Crystal & Space group & System & Method & Result \\
\hline
ZrNbW2N4 & P-6m2 & - & PBEsol & density of states N(E) averaged over approximately E$_F$ ± 0.2 eV 0.205 states/eV per atom; Voigt–Reuss–Hill shear modulus 172.7 GPa; VRH-averaged elastic modulus E 443.0 GPa; second-order elastic constant C$_{11}$ 619.0 GPa; second-order elastic constant C$_{12}$ 218.7 GPa; second-order elastic constant C$_{13}$ 201.4 GPa \\
MoRu$_2$ & - & (0001)-oriented film, ~13 Å thick, outermost Ru replaced by Ni & WC & electron work function 4.04 eV \\